Computed values

Crystal & Symmetry & Method & DOS at the Fermi level [per eV per atom] \\
\hline
SrCa3Pd & Pm & DFT (r2SCAN) & 0.74 \\
YSc2Au2 & P4/mbm & DFT (r2SCAN) & 1.23 \\